DFT results

monoclinic HfO₂, tin-tungsten pair (Sn_Hf–W_Hf), charge 0, spin 1, about C1 symmetry, nucleus: O with 1 W at 2.04 Å, 1 Hf at 2.05 Å and 1 Sn at 2.10 Å, 2.04 Å from the atom with the most spin; r2SCAN on HSE06 geometries (remark: in a test radical the isotropic part was over 25% off the all-electron value); isotropic ¹⁷O hyperfine coupling a: -2.78 MHz; axial ¹⁷O hyperfine coupling b (A∥ = a + 2b): -4.09 MHz
α-SnO, vacancy-hydrogen pair (V_Sn–Hᵢ), charge -1, C1 but nearly Cs symmetry; PBEsol at r2SCAN's lattice; bond length H-O (at the defect): 0.986 Å; distance H···O (to the nearest acceptor that the defect's H faces): 2.311 Å
hydroxylated (101) face of α-cristobalite (SiO₂) bearing 4.9 Q³ silanols per nm², etch step (*CH2)SiF3 + HF(g) → *CH3 + SiF4(g) (HF breaking the last Si-C back bond), 1.63 nm² cell; RPBE//r2SCAN+rVV10 (remark: r2SCAN+rVV10 missed its lab check on barriers); activation barrier (from the adsorbed state): 2.05 eV; transition-state energy (relative to the separated reactants): 1.68 eV; reverse barrier (from the adsorbed products): 2.89 eV
bare monoclinic ZrO2(001), ordered monolayer of the thiol C4H10S (R-SH → RS* + H*, R = butyl, H* on a surface anion), 3.73 molecules per nm², 1 per cell; BEEF-vdW on rev-vdW-DF2 geometries (remark: this kind of calculation missed its lab check; such changes were mostly too negative; the surface may rebuild to a lower form); change in work function on coating (the step in the vacuum level, with no band bending): -0.37 eV
amorphous InGaZnO₄ quenched at 270 K/ps, O atom (bonded to 1 In, 1 Ga and 2 Zn; 3.66 Å from the defect) at interstitial H (charge -1; as a hydroxyl; nearest metals In at 2.4 Å, In at 2.6 Å, Zn at 2.6 Å, Zn at 2.8 Å and Ga at 2.9 Å); HSE06 on r2SCAN geometries (remark: such values missed their lab check; a learned potential made the glass; it may ionize in a larger cell; metals trap two of the electrons, and in HSE06 such forms are almost never as stable as charge +1; includes a lasting rearrangement of the glass); quadrupole coupling C_Q of ¹⁷O: -2.61 MHz
the reaction Ni(cyclo[CCHCHCHCH])(NO)* → Ni(NO)* + cyclo[CCHCHCHCH]* on Al-terminated Ni2Al3(10-11); RPBE//rev-vdW-DF2 (remark: this method puts whole depositions too far uphill; a ligand is bound by another atom than usual); reaction energy (each species adsorbed separately): -0.46 eV
fluorine-passivated Si(100)-2×1 surface with one fluorine atom on each dimer atom, etch step ClF(g) → Cl (on the site's own Si) + F (on a further Si and a further Si), with the surface's Si-Si parted (the first reaction of ClF near the Si-Si dimer bond of (*Si)2(*SiF)SiF), 1.18 nm² cell; RPBE//r2SCAN+rVV10 (remark: not checked against measurements); reaction energy (from the separated reactants to the product): -2.81 eV
otherwise H-covered 3C-SiC(001)-2×1, reaction CH3* + H* → CH2* + H2(g) (elimination from an adsorbed fragment; the group's H leaves with the other site's H) at the two atoms of one dimer (Si-CH3 and Si-H), 1.52 nm² cell; HSE06-D3(BJ)//r2SCAN+rVV10 (remark: not checked against measurements; a structure isn't fully relaxed; its electronic state is in doubt); reaction energy (to the separated products): 3.59 eV; desorption energy of the gaseous product: 0.05 eV
(0001)-oriented α-Al₂O₃ with its surface hydroxylated to 15.3 bridging OH per nm², Al atom (bonded to 3 O, and to O of the surface) of intact adsorbed Al(OMe)3, coverage 0.73 per nm²; HSE06 ΔSCF on r2SCAN+rVV10 geometries (remark: its lab check passed, but had no case like this; its calibration, in a metal, may not carry over); core-level Al 2p3/2 binding energy (from the vacuum level of the adsorbate-free surface, calibrated to one measured line): 78.28 eV
individual Y atom on an uncovered GaN(10-10) substrate; transition-state theory on PBEsol with r2SCAN+rVV10's prefactor (remark: the same calculation in r2SCAN+rVV10 missed its lab check on barriers; the adatom is metastable, as it's lower once it enters or rearranges the surface); rate per path of hopping in the second easiest direction (25 °C): 1e-37 s⁻¹; rate per path of hopping in the second easiest direction (100 °C): 1.1e-27 s⁻¹; rate per path of hopping in the second easiest direction (250 °C): 2.8e-16 s⁻¹; rate per path of hopping in the second easiest direction (400 °C): 6e-10 s⁻¹
polar o-ZrO₂ with 6.25% of the cations replaced by Er and 1.56% of the O sites left vacant as compensation, clamped to the polar phase's (111) plane at +2% biaxial strain, in its own lowest orientation, one quasi-random Zr30Er2O63 cell; GGA-PBEsol (remark: not checked against measurements); energy relative to the polar Pca21 film: 0.0 meV per formula unit
Hf₀.₅Zr₀.₅O₂ + 12.5 at.% Sc (cation basis), orthorhombic Pbca, antipolar, with 3.12% of O sites empty to balance the dopant charge, clamped to the polar phase's (111) plane at +2% biaxial strain, in its own lowest orientation, one quasi-random Hf14Zr14Sc4O62 cell; HSE06 on r2SCAN+rVV10 geometries (remark: not checked against measurements); computed band gap (counting any defect levels): 5.27 eV